Relaxed structures from a DFT study of O2 adsorbed on Rh(211) precovered with 1.7 (EtCp) per nm²

They can include metastable forms and reference structures, such as a clean host or a free molecule. Learned potentials proposed many of the starting structures, and made any amorphous part.

A slab (C21H27O2Rh120), relaxed in rev-vdW-DF2 with the first 60 atoms held:
170
Lattice="13.4753 0 0 -2.6951 13.2031 0 0 0 25" pbc="T T F"
Rh 6.738 0 6
Rh -0.27 1.32 6
Rh 6.199 2.641 6
Rh -0.808 3.961 6
Rh 5.66 5.281 6
Rh -1.347 6.601 6
Rh 5.121 7.922 6
Rh -1.887 9.242 6
Rh 4.582 10.562 6
Rh -2.426 11.883 6
Rh 2.156 0.44 6.778
Rh 8.624 1.76 6.778
Rh 1.617 3.081 6.778
Rh 8.085 4.401 6.778
Rh 1.078 5.721 6.778
Rh 7.546 7.042 6.778
Rh 0.539 8.362 6.778
Rh 7.007 9.682 6.778
Rh 0 11.002 6.778
Rh 6.468 12.323 6.778
Rh 11.05 0.88 7.556
Rh 4.043 2.2 7.556
Rh 10.511 3.521 7.556
Rh 3.504 4.841 7.556
Rh 9.972 6.161 7.556
Rh 2.965 7.482 7.556
Rh 9.433 8.802 7.556
Rh 2.426 10.122 7.556
Rh 8.894 11.443 7.556
Rh 1.887 12.763 7.556
Rh 0 0 8.334
Rh 6.468 1.32 8.334
Rh -0.539 2.641 8.334
Rh 5.929 3.961 8.334
Rh -1.078 5.281 8.334
Rh 5.39 6.601 8.334
Rh -1.617 7.922 8.334
Rh 4.851 9.242 8.334
Rh -2.156 10.562 8.334
Rh 4.312 11.883 8.334
Rh 8.894 0.44 9.112
Rh 1.887 1.76 9.112
Rh 8.355 3.081 9.112
Rh 1.347 4.401 9.112
Rh 7.816 5.721 9.112
Rh 0.808 7.042 9.112
Rh 7.277 8.362 9.112
Rh 0.27 9.682 9.112
Rh 6.738 11.002 9.112
Rh -0.269 12.323 9.112
Rh 4.312 0.88 9.89
Rh 10.78 2.2 9.89
Rh 3.773 3.521 9.89
Rh 10.241 4.841 9.89
Rh 3.234 6.161 9.89
Rh 9.702 7.482 9.89
Rh 2.695 8.802 9.89
Rh 9.163 10.122 9.89
Rh 2.156 11.443 9.89
Rh 8.624 12.763 9.89
Rh 13.193 1.316 10.649
Rh 6.179 2.64 10.663
Rh 12.643 3.966 10.665
Rh 5.645 5.281 10.659
Rh 12.115 6.6 10.661
Rh 5.113 7.917 10.659
Rh 11.572 9.237 10.668
Rh 4.563 10.56 10.662
Rh 11.03 11.874 10.656
Rh 4.025 13.199 10.66
Rh 2.13 0.42 11.419
Rh 8.607 1.766 11.397
Rh 1.582 3.076 11.402
Rh 8.062 4.403 11.42
Rh 1.062 5.74 11.421
Rh 7.533 7.027 11.417
Rh 0.524 8.352 11.425
Rh 6.988 9.674 11.4
Rh -0.023 10.998 11.425
Rh 6.453 12.321 11.391
Rh 11.055 0.887 12.159
Rh 4.046 2.191 12.191
Rh 10.51 3.52 12.232
Rh 3.501 4.853 12.197
Rh 9.973 6.155 12.192
Rh 2.967 7.488 12.185
Rh 9.438 8.789 12.204
Rh 2.425 10.131 12.213
Rh 8.889 11.45 12.213
Rh 1.888 12.759 12.186
Rh 6.479 1.314 13.033
Rh 12.91 2.637 13.017
Rh 5.923 3.965 13.029
Rh 12.392 5.287 13.023
Rh 5.384 6.611 13.035
Rh 11.85 7.911 13.027
Rh 4.846 9.249 13.023
Rh 11.315 10.564 13.033
Rh 4.323 11.888 13.044
Rh 10.758 13.199 13.021
Rh 8.875 0.428 13.692
Rh 1.85 1.779 13.673
Rh 8.346 3.047 13.684
Rh 1.32 4.365 13.668
Rh 7.243 8.392 13.68
Rh 0.241 9.676 13.669
Rh 6.729 11.013 13.699
Rh 7.75 5.71 13.816
Rh -0.342 12.332 13.833
Rh 0.759 7.021 13.887
Rh 4.24 0.887 14.447
Rh 3.727 3.512 14.401
Rh 2.7 8.789 14.44
Rh 9.118 10.125 14.422
Rh 10.748 2.164 14.501
Rh 10.17 4.829 14.472
Rh 3.189 6.116 14.481
Rh 9.619 7.475 14.481
Rh 2.079 11.442 14.467
Rh 8.589 12.749 14.509
C 7.861 5.734 15.967
C 0.717 6.281 15.97
C 0.69 7.713 16.012
C -0.201 12.462 15.992
H -0.155 5.635 16.08
H 5.445 8.209 16.08
H -0.213 8.311 16.137
H 6.82 5.521 16.238
O 11.607 0.268 16.271
C 3.137 0.566 16.272
O 11.319 1.634 16.268
H 4.966 3.19 16.317
C 8.93 4.751 16.256
C 2.089 5.851 16.311
C 8.456 7.058 16.264
C 2.039 8.207 16.35
H 10.659 9.649 16.263
C 0.842 11.451 16.26
H -1.243 12.288 16.285
H 8.725 3.715 16.533
H 7.847 7.918 16.543
C 2.081 12.118 16.547
C 4.532 0.367 16.574
H 2.556 1.444 16.559
C 10.133 5.459 16.58
C 9.841 6.901 16.619
C 2.891 7.024 16.552
H 0.589 10.438 16.566
H 2.297 4.872 16.75
H 6.47 1.222 16.822
H 2.174 9.092 16.98
H 2.948 11.67 17.038
H 10.996 5.021 17.087
C 5.067 8.237 17.117
H 4.547 9.198 17.244
C 5.473 1.302 17.29
C 5.041 2.763 17.345
H 4.686 6.102 17.253
H 11.725 7.611 17.317
C 10.396 9.327 17.293
C 4.141 7.052 17.388
C 10.657 7.834 17.474
H 9.341 9.586 17.474
H 4.066 2.886 17.84
H 5.921 8.227 17.81
H 5.779 3.371 17.89
H 11.004 9.924 17.99
H 5.596 0.924 18.324
H 3.826 7.075 18.451
H 10.456 7.561 18.53

A slab (C21H27O2Rh120), relaxed in rev-vdW-DF2 with the first 60 atoms held:
170
Lattice="13.4753 0 0 -2.6951 13.2031 0 0 0 25" pbc="T T F"
Rh 6.738 0 6
Rh -0.27 1.32 6
Rh 6.199 2.641 6
Rh -0.808 3.961 6
Rh 5.66 5.281 6
Rh -1.347 6.601 6
Rh 5.121 7.922 6
Rh -1.887 9.242 6
Rh 4.582 10.562 6
Rh -2.426 11.883 6
Rh 2.156 0.44 6.778
Rh 8.624 1.76 6.778
Rh 1.617 3.081 6.778
Rh 8.085 4.401 6.778
Rh 1.078 5.721 6.778
Rh 7.546 7.042 6.778
Rh 0.539 8.362 6.778
Rh 7.007 9.682 6.778
Rh 0 11.002 6.778
Rh 6.468 12.323 6.778
Rh 11.05 0.88 7.556
Rh 4.043 2.2 7.556
Rh 10.511 3.521 7.556
Rh 3.504 4.841 7.556
Rh 9.972 6.161 7.556
Rh 2.965 7.482 7.556
Rh 9.433 8.802 7.556
Rh 2.426 10.122 7.556
Rh 8.894 11.443 7.556
Rh 1.887 12.763 7.556
Rh 0 0 8.334
Rh 6.468 1.32 8.334
Rh -0.539 2.641 8.334
Rh 5.929 3.961 8.334
Rh -1.078 5.281 8.334
Rh 5.39 6.601 8.334
Rh -1.617 7.922 8.334
Rh 4.851 9.242 8.334
Rh -2.156 10.562 8.334
Rh 4.312 11.883 8.334
Rh 8.894 0.44 9.112
Rh 1.887 1.76 9.112
Rh 8.355 3.081 9.112
Rh 1.347 4.401 9.112
Rh 7.816 5.721 9.112
Rh 0.808 7.042 9.112
Rh 7.277 8.362 9.112
Rh 0.27 9.682 9.112
Rh 6.738 11.002 9.112
Rh -0.269 12.323 9.112
Rh 4.312 0.88 9.89
Rh 10.78 2.2 9.89
Rh 3.773 3.521 9.89
Rh 10.241 4.841 9.89
Rh 3.234 6.161 9.89
Rh 9.702 7.482 9.89
Rh 2.695 8.802 9.89
Rh 9.163 10.122 9.89
Rh 2.156 11.443 9.89
Rh 8.624 12.763 9.89
Rh 13.194 1.314 10.652
Rh 6.181 2.64 10.665
Rh 12.643 3.959 10.657
Rh 5.647 5.276 10.653
Rh 12.11 6.599 10.656
Rh 5.102 7.916 10.664
Rh 11.57 9.243 10.661
Rh 4.558 10.564 10.661
Rh 11.03 11.877 10.657
Rh 4.025 13.201 10.661
Rh 2.132 0.424 11.424
Rh 8.606 1.764 11.397
Rh 1.586 3.07 11.402
Rh 8.062 4.405 11.425
Rh 1.065 5.725 11.389
Rh 7.532 7.025 11.425
Rh 0.524 8.367 11.395
Rh 6.985 9.673 11.401
Rh -0.023 11.006 11.427
Rh 6.454 12.321 11.391
Rh 11.057 0.886 12.157
Rh 4.048 2.196 12.19
Rh 10.512 3.513 12.218
Rh 3.503 4.848 12.201
Rh 9.971 6.152 12.183
Rh 2.969 7.492 12.209
Rh 9.439 8.789 12.196
Rh 2.429 10.127 12.237
Rh 8.889 11.453 12.21
Rh 1.89 12.758 12.19
Rh 6.48 1.316 13.033
Rh 12.916 2.646 13.019
Rh 5.932 3.967 13.033
Rh -1.073 5.282 13.027
Rh 5.398 6.599 13.01
Rh 11.857 7.92 13.023
Rh 4.84 9.256 13.006
Rh 11.316 10.564 13.034
Rh 4.328 11.891 13.045
Rh 10.763 13.201 13.026
Rh 8.877 0.43 13.693
Rh 1.852 1.79 13.676
Rh 8.349 3.051 13.686
Rh 1.328 4.402 13.688
Rh 0.757 7.023 13.675
Rh 7.241 8.385 13.697
Rh 0.249 9.658 13.68
Rh 6.733 11.013 13.698
Rh -0.336 12.327 13.839
Rh 7.761 5.72 13.871
Rh 4.235 0.896 14.443
Rh 3.72 3.527 14.404
Rh 10.195 4.821 14.439
Rh 9.117 10.122 14.417
Rh 10.751 2.159 14.496
Rh 3.2 6.145 14.488
Rh 9.655 7.48 14.45
Rh 2.62 8.772 14.525
Rh 2.086 11.443 14.47
Rh 8.593 12.747 14.507
H 6.114 8.224 15.742
C 8.035 5.793 16.043
C -0.176 12.443 16
O 11.577 0.262 16.279
C 3.11 0.574 16.263
O 11.289 1.628 16.273
H 4.931 3.268 16.28
C 9.058 4.752 16.28
C 8.722 7.081 16.326
H 10.596 9.658 16.286
H 5.286 10.526 16.28
C 0.908 11.475 16.28
H -1.211 12.232 16.298
H 6.998 5.631 16.363
C 2.364 6.494 16.441
C 1.883 7.887 16.441
H 2.494 1.434 16.532
C 10.322 5.385 16.531
C 3.803 6.545 16.543
C 2.119 12.202 16.541
C 4.512 0.437 16.564
H 8.81 3.726 16.558
C 10.119 6.838 16.565
C 4.201 7.933 16.601
C 3.021 8.746 16.637
H 0.701 10.457 16.61
H 1.736 5.653 16.738
H -1.397 7.651 16.674
H 8.196 7.97 16.672
H 0.852 8.153 16.669
C 5.595 8.421 16.724
H 6.426 1.331 16.852
H 4.453 5.726 16.854
H 11.192 4.898 16.976
H 3 9.764 17.013
H 3.017 11.811 17.023
C 5.747 9.899 17.063
H 6.809 10.181 17.116
C 11.121 7.754 17.217
C 5.415 1.399 17.293
C 4.958 2.853 17.316
C 10.729 9.226 17.302
H 6.128 7.784 17.453
H 3.958 2.966 17.761
H -1.963 9.814 17.804
H 5.661 3.476 17.89
H 9.792 9.371 17.86
H 5.281 10.144 18.031
H 11.311 7.368 18.238
H 5.516 1.037 18.335

A slab (C21H27O2Rh120), relaxed in rev-vdW-DF2 with the first 60 atoms held:
170
Lattice="13.4753 0 0 -2.6951 13.2031 0 0 0 25" pbc="T T F"
Rh 6.738 0 6
Rh -0.27 1.32 6
Rh 6.199 2.641 6
Rh -0.808 3.961 6
Rh 5.66 5.281 6
Rh -1.347 6.601 6
Rh 5.121 7.922 6
Rh -1.887 9.242 6
Rh 4.582 10.562 6
Rh -2.426 11.883 6
Rh 2.156 0.44 6.778
Rh 8.624 1.76 6.778
Rh 1.617 3.081 6.778
Rh 8.085 4.401 6.778
Rh 1.078 5.721 6.778
Rh 7.546 7.042 6.778
Rh 0.539 8.362 6.778
Rh 7.007 9.682 6.778
Rh 0 11.002 6.778
Rh 6.468 12.323 6.778
Rh 11.05 0.88 7.556
Rh 4.043 2.2 7.556
Rh 10.511 3.521 7.556
Rh 3.504 4.841 7.556
Rh 9.972 6.161 7.556
Rh 2.965 7.482 7.556
Rh 9.433 8.802 7.556
Rh 2.426 10.122 7.556
Rh 8.894 11.443 7.556
Rh 1.887 12.763 7.556
Rh 0 0 8.334
Rh 6.468 1.32 8.334
Rh -0.539 2.641 8.334
Rh 5.929 3.961 8.334
Rh -1.078 5.281 8.334
Rh 5.39 6.601 8.334
Rh -1.617 7.922 8.334
Rh 4.851 9.242 8.334
Rh -2.156 10.562 8.334
Rh 4.312 11.883 8.334
Rh 8.894 0.44 9.112
Rh 1.887 1.76 9.112
Rh 8.355 3.081 9.112
Rh 1.347 4.401 9.112
Rh 7.816 5.721 9.112
Rh 0.808 7.042 9.112
Rh 7.277 8.362 9.112
Rh 0.27 9.682 9.112
Rh 6.738 11.002 9.112
Rh -0.269 12.323 9.112
Rh 4.312 0.88 9.89
Rh 10.78 2.2 9.89
Rh 3.773 3.521 9.89
Rh 10.241 4.841 9.89
Rh 3.234 6.161 9.89
Rh 9.702 7.482 9.89
Rh 2.695 8.802 9.89
Rh 9.163 10.122 9.89
Rh 2.156 11.443 9.89
Rh 8.624 12.763 9.89
Rh 11.036 11.884 10.646
Rh 6.716 -0.001 10.66
Rh 13.185 1.322 10.654
Rh 6.186 2.641 10.662
Rh 12.652 3.961 10.666
Rh 5.647 5.279 10.667
Rh 12.116 6.597 10.662
Rh 5.107 7.914 10.667
Rh 11.567 9.229 10.662
Rh 4.561 10.558 10.657
Rh 2.123 0.456 11.428
Rh 8.601 1.761 11.398
Rh 1.595 3.07 11.432
Rh 8.062 4.409 11.42
Rh 1.069 5.718 11.418
Rh 7.536 7.032 11.42
Rh 0.528 8.344 11.408
Rh 6.994 9.67 11.396
Rh -0.034 10.995 11.401
Rh 6.444 12.314 11.393
Rh 11.045 0.87 12.203
Rh 4.04 2.2 12.188
Rh 10.509 3.535 12.195
Rh 3.507 4.85 12.22
Rh 9.97 6.169 12.195
Rh 2.972 7.478 12.192
Rh 9.434 8.802 12.232
Rh 2.431 10.115 12.192
Rh 8.9 11.439 12.157
Rh 1.88 12.771 12.192
Rh 6.453 1.323 13.032
Rh 12.919 2.64 13.027
Rh 5.925 3.961 13.038
Rh -1.077 5.293 13.027
Rh 5.391 6.603 13.039
Rh 11.856 7.92 13.033
Rh 4.861 9.248 13.032
Rh 11.299 10.557 13.009
Rh 4.324 11.89 13.037
Rh 10.756 13.202 13.001
Rh 8.887 0.429 13.698
Rh 8.336 3.043 13.679
Rh 1.322 4.393 13.671
Rh 7.262 8.394 13.686
Rh 0.234 9.7 13.672
Rh 6.715 11.009 13.693
Rh -0.297 12.286 13.665
Rh 7.763 5.703 13.834
Rh 0.74 7.042 13.829
Rh 1.819 1.734 13.885
Rh 10.726 2.179 14.412
Rh 2.117 11.435 14.397
Rh 4.248 0.829 14.482
Rh 3.761 3.494 14.453
Rh 10.195 4.808 14.463
Rh 3.162 6.158 14.481
Rh 9.623 7.466 14.49
Rh 2.617 8.807 14.453
Rh 9.142 10.157 14.489
Rh 8.584 12.769 14.498
C 1.734 0.953 15.955
C 1.732 2.384 16.018
C 7.952 5.683 15.995
C 0.866 7.14 15.981
H 0.848 0.324 16.066
H 6.514 2.74 16.124
H 0.832 2.983 16.166
H 6.725 8.242 16.244
O 9.596 10.907 16.217
O 9.309 12.279 16.22
C 3.099 0.497 16.287
C 9.048 4.725 16.276
H 6.921 5.434 16.272
C 1.937 6.161 16.269
H -0.171 6.933 16.27
C 8.495 7.029 16.316
C 1.466 8.467 16.256
C 3.093 2.853 16.354
H 3.172 11.161 16.366
H 0.857 9.332 16.523
C 3.922 1.649 16.552
H 8.866 3.692 16.573
H 1.712 5.145 16.59
C 10.241 5.466 16.571
C 3.15 6.87 16.561
C 9.902 6.888 16.586
C 2.86 8.314 16.582
H 0.596 12.708 16.702
C 7.604 8.092 16.904
H 8.134 9.055 16.947
H 4.748 9.268 16.878
H 3.242 3.727 16.999
H 11.14 5.058 17.035
H 4.024 6.45 17.066
H 10.515 7.648 17.077
C 6.136 2.769 17.16
H 5.673 0.657 17.264
H 5.652 3.748 17.311
C 3.74 9.285 17.327
C 5.16 1.622 17.406
C 3.236 10.722 17.39
H 6.99 2.707 17.851
H 2.242 10.792 17.859
H 3.93 11.358 17.958
H 6.538 6.77 18.295
C 7.131 7.697 18.313
H 3.863 8.9 18.359
H 4.831 1.646 18.465
H 6.511 8.493 18.749
H 7.992 7.533 18.979

A slab (C21H27O2Rh120), relaxed in rev-vdW-DF2 with the first 60 atoms held:
170
Lattice="13.4753 0 0 -2.6951 13.2031 0 0 0 25" pbc="T T F"
Rh 6.738 0 6
Rh -0.27 1.32 6
Rh 6.199 2.641 6
Rh -0.808 3.961 6
Rh 5.66 5.281 6
Rh -1.347 6.601 6
Rh 5.121 7.922 6
Rh -1.887 9.242 6
Rh 4.582 10.562 6
Rh -2.426 11.883 6
Rh 2.156 0.44 6.778
Rh 8.624 1.76 6.778
Rh 1.617 3.081 6.778
Rh 8.085 4.401 6.778
Rh 1.078 5.721 6.778
Rh 7.546 7.042 6.778
Rh 0.539 8.362 6.778
Rh 7.007 9.682 6.778
Rh 0 11.002 6.778
Rh 6.468 12.323 6.778
Rh 11.05 0.88 7.556
Rh 4.043 2.2 7.556
Rh 10.511 3.521 7.556
Rh 3.504 4.841 7.556
Rh 9.972 6.161 7.556
Rh 2.965 7.482 7.556
Rh 9.433 8.802 7.556
Rh 2.426 10.122 7.556
Rh 8.894 11.443 7.556
Rh 1.887 12.763 7.556
Rh 0 0 8.334
Rh 6.468 1.32 8.334
Rh -0.539 2.641 8.334
Rh 5.929 3.961 8.334
Rh -1.078 5.281 8.334
Rh 5.39 6.601 8.334
Rh -1.617 7.922 8.334
Rh 4.851 9.242 8.334
Rh -2.156 10.562 8.334
Rh 4.312 11.883 8.334
Rh 8.894 0.44 9.112
Rh 1.887 1.76 9.112
Rh 8.355 3.081 9.112
Rh 1.347 4.401 9.112
Rh 7.816 5.721 9.112
Rh 0.808 7.042 9.112
Rh 7.277 8.362 9.112
Rh 0.27 9.682 9.112
Rh 6.738 11.002 9.112
Rh -0.269 12.323 9.112
Rh 4.312 0.88 9.89
Rh 10.78 2.2 9.89
Rh 3.773 3.521 9.89
Rh 10.241 4.841 9.89
Rh 3.234 6.161 9.89
Rh 9.702 7.482 9.89
Rh 2.695 8.802 9.89
Rh 9.163 10.122 9.89
Rh 2.156 11.443 9.89
Rh 8.624 12.763 9.89
Rh 6.194 2.637 10.649
Rh 13.19 1.317 10.659
Rh 12.65 3.959 10.664
Rh 5.641 5.286 10.662
Rh 12.114 6.601 10.657
Rh 5.108 7.919 10.66
Rh 11.581 9.238 10.657
Rh 4.564 10.558 10.669
Rh 11.033 11.883 10.661
Rh 4.029 13.197 10.655
Rh 2.136 0.454 11.422
Rh 8.603 1.74 11.419
Rh 1.601 3.07 11.427
Rh 8.057 4.399 11.401
Rh 1.059 5.719 11.413
Rh 7.53 7.061 11.421
Rh 0.528 8.348 11.415
Rh 6.993 9.672 11.425
Rh -0.018 10.999 11.394
Rh 6.445 12.318 11.427
Rh 11.045 0.874 12.184
Rh 4.06 2.212 12.156
Rh 10.514 3.514 12.191
Rh 3.506 4.839 12.221
Rh 9.971 6.175 12.197
Rh 2.968 7.475 12.193
Rh 9.437 8.806 12.184
Rh 2.434 10.109 12.207
Rh 8.893 11.449 12.212
Rh 1.883 12.773 12.204
Rh 6.459 1.319 13.026
Rh 12.925 2.64 13.023
Rh 5.916 3.963 13.019
Rh 12.393 5.294 13.028
Rh 5.386 6.607 13.021
Rh -1.62 7.933 13.033
Rh 4.845 9.232 13.026
Rh 11.315 10.563 13.021
Rh 4.305 11.888 13.035
Rh 10.771 13.198 13.03
Rh 8.318 3.1 13.675
Rh 1.318 4.387 13.67
Rh 7.794 5.688 13.669
Rh 0.245 9.709 13.682
Rh 6.709 10.996 13.67
Rh -0.293 12.305 13.686
Rh 8.822 0.45 13.844
Rh 1.815 1.738 13.786
Rh 0.749 7.038 13.816
Rh 7.228 8.342 13.886
Rh 10.712 2.207 14.446
Rh 3.747 3.489 14.449
Rh 10.201 4.834 14.402
Rh 9.17 10.108 14.439
Rh 2.106 11.468 14.419
Rh 4.258 0.869 14.462
Rh 3.173 6.133 14.47
Rh 9.659 7.438 14.482
Rh 2.621 8.793 14.483
Rh 8.548 12.76 14.465
O 1.977 1.839 15.761
O 3.429 2.076 15.92
C 8.994 0.583 16.007
C 0.855 7.053 15.963
C 7.184 7.608 15.969
C 7.165 9.04 16.013
H 6.308 6.966 16.078
H -1.547 9.496 16.079
H 6.264 9.642 16.138
C 1.91 6.053 16.247
H -0.188 6.852 16.235
H 7.954 0.408 16.305
C 9.644 1.887 16.285
H 11.53 4.495 16.27
C 8.554 7.17 16.311
C 1.469 8.368 16.269
H 3.737 10.916 16.265
C 7.339 12.771 16.27
C 8.515 9.526 16.352
C 11.279 0.23 16.543
H 1.689 5.017 16.513
C 11.042 1.682 16.57
H 9.07 2.768 16.579
C 3.123 6.742 16.576
C 2.851 8.188 16.619
C 9.361 8.339 16.553
H 0.871 9.232 16.559
H 7.084 11.759 16.579
H 8.756 6.189 16.747
H -0.477 2.503 16.803
H 8.656 10.411 16.982
H 9.458 12.983 17.02
H 3.977 6.293 17.089
C -1.928 9.535 17.114
H 11.035 10.502 17.233
C 12.002 2.611 17.268
C 11.596 4.08 17.303
H 11.147 7.404 17.262
H 4.749 8.852 17.322
C 3.466 10.601 17.293
C 10.611 8.36 17.391
C 3.687 9.102 17.477
H 2.417 10.886 17.471
H 10.623 4.229 17.796
H 12.344 4.682 17.842
H -1.075 9.523 17.81
H 4.087 11.18 17.995
H 12.118 2.246 18.308
H 10.295 8.392 18.454
H 3.476 8.835 18.532

A slab (C21H27Rh120), relaxed in rev-vdW-DF2 with the first 60 atoms held:
168
Lattice="13.4753 0 0 -2.6951 13.2031 0 0 0 25" pbc="T T F"
Rh 6.738 0 6
Rh -0.27 1.32 6
Rh 6.199 2.641 6
Rh -0.808 3.961 6
Rh 5.66 5.281 6
Rh -1.347 6.601 6
Rh 5.121 7.922 6
Rh -1.887 9.242 6
Rh 4.582 10.562 6
Rh -2.426 11.883 6
Rh 2.156 0.44 6.778
Rh 8.624 1.76 6.778
Rh 1.617 3.081 6.778
Rh 8.085 4.401 6.778
Rh 1.078 5.721 6.778
Rh 7.546 7.042 6.778
Rh 0.539 8.362 6.778
Rh 7.007 9.682 6.778
Rh 0 11.002 6.778
Rh 6.468 12.323 6.778
Rh 11.05 0.88 7.556
Rh 4.043 2.2 7.556
Rh 10.511 3.521 7.556
Rh 3.504 4.841 7.556
Rh 9.972 6.161 7.556
Rh 2.965 7.482 7.556
Rh 9.433 8.802 7.556
Rh 2.426 10.122 7.556
Rh 8.894 11.443 7.556
Rh 1.887 12.763 7.556
Rh 0 0 8.334
Rh 6.468 1.32 8.334
Rh -0.539 2.641 8.334
Rh 5.929 3.961 8.334
Rh -1.078 5.281 8.334
Rh 5.39 6.601 8.334
Rh -1.617 7.922 8.334
Rh 4.851 9.242 8.334
Rh -2.156 10.562 8.334
Rh 4.312 11.883 8.334
Rh 8.894 0.44 9.112
Rh 1.887 1.76 9.112
Rh 8.355 3.081 9.112
Rh 1.347 4.401 9.112
Rh 7.816 5.721 9.112
Rh 0.808 7.042 9.112
Rh 7.277 8.362 9.112
Rh 0.27 9.682 9.112
Rh 6.738 11.002 9.112
Rh -0.269 12.323 9.112
Rh 4.312 0.88 9.89
Rh 10.78 2.2 9.89
Rh 3.773 3.521 9.89
Rh 10.241 4.841 9.89
Rh 3.234 6.161 9.89
Rh 9.702 7.482 9.89
Rh 2.695 8.802 9.89
Rh 9.163 10.122 9.89
Rh 2.156 11.443 9.89
Rh 8.624 12.763 9.89
Rh 13.189 1.315 10.655
Rh 6.178 2.641 10.661
Rh 12.649 3.964 10.663
Rh 5.643 5.28 10.66
Rh 12.118 6.601 10.662
Rh 5.111 7.915 10.66
Rh 11.574 9.238 10.67
Rh 4.562 10.559 10.66
Rh 11.036 11.879 10.654
Rh 4.024 13.199 10.659
Rh 2.132 0.421 11.415
Rh 8.6 1.767 11.391
Rh 1.587 3.077 11.398
Rh 8.056 4.408 11.417
Rh 1.062 5.741 11.42
Rh 7.531 7.026 11.416
Rh 0.526 8.353 11.425
Rh 6.985 9.666 11.397
Rh -0.023 10.999 11.424
Rh 6.448 12.317 11.385
Rh 11.043 0.889 12.176
Rh 4.044 2.192 12.191
Rh 10.505 3.545 12.2
Rh 3.5 4.855 12.198
Rh 9.973 6.162 12.192
Rh 2.967 7.486 12.185
Rh 9.441 8.781 12.204
Rh 2.424 10.13 12.213
Rh 8.894 11.427 12.181
Rh 1.886 12.758 12.185
Rh 6.469 1.312 13.029
Rh 12.915 2.643 13.03
Rh 5.927 3.964 13.033
Rh 12.391 5.289 13.024
Rh 5.387 6.612 13.037
Rh 11.853 7.913 13.029
Rh 4.849 9.252 13.025
Rh 11.314 10.565 13.034
Rh 4.313 11.888 13.04
Rh 10.765 13.201 13.035
Rh 8.875 0.427 13.691
Rh 1.844 1.778 13.672
Rh 8.337 3.042 13.679
Rh 1.319 4.367 13.668
Rh 7.25 8.393 13.683
Rh 0.241 9.676 13.67
Rh 6.717 11.013 13.693
Rh 7.759 5.712 13.815
Rh -0.342 12.331 13.833
Rh 0.76 7.022 13.886
Rh 4.238 0.887 14.446
Rh 10.727 2.154 14.411
Rh 3.726 3.513 14.399
Rh 2.702 8.789 14.438
Rh 9.108 10.153 14.418
Rh 8.561 12.756 14.412
Rh 10.172 4.802 14.483
Rh 3.189 6.117 14.482
Rh 9.628 7.476 14.482
Rh 2.079 11.441 14.467
C 7.853 5.745 15.963
C 0.717 6.285 15.97
C 0.692 7.718 16.011
C -0.191 12.458 15.993
H -0.157 5.641 16.077
H 5.446 8.207 16.079
H -0.211 8.317 16.134
H 6.81 5.539 16.231
C 3.145 0.563 16.273
H 4.97 3.191 16.318
C 8.914 4.754 16.257
C 2.088 5.854 16.312
C 8.458 7.065 16.261
C 2.041 8.209 16.349
H 10.675 9.641 16.275
C 0.853 11.449 16.262
H -1.232 12.278 16.287
H 8.693 3.723 16.538
H 7.854 7.929 16.54
C 2.091 12.118 16.546
C 4.541 0.366 16.571
H 2.565 1.442 16.56
C 10.124 5.454 16.579
C 9.842 6.898 16.615
C 2.891 7.026 16.551
H 0.601 10.435 16.57
H 6.478 1.224 16.808
H 2.295 4.875 16.75
H 2.178 9.095 16.98
H 2.96 11.671 17.034
H 10.98 5.017 17.097
C 5.068 8.237 17.115
H 4.548 9.2 17.241
C 5.484 1.301 17.284
C 5.05 2.762 17.344
H 4.686 6.104 17.255
H 11.731 7.592 17.317
C 10.414 9.316 17.304
C 4.141 7.054 17.388
C 10.664 7.82 17.477
H 9.36 9.579 17.488
H 4.077 2.882 17.844
H 5.923 8.228 17.808
H 5.789 3.37 17.888
H 11.028 9.903 18.004
H 5.614 0.921 18.317
H 3.825 7.079 18.451
H 10.461 7.543 18.531
